r2SCAN predicts that substitutional Cd on the Y site (Cd(Y)) in trigonal YOF (remark: this charge state isn't settled) has a distance between Cd and its nearest neighbor F in the +2 charge state of 2.20 Å and a displacement of Cd from the lattice site in charge state +2 of 0.52 Å.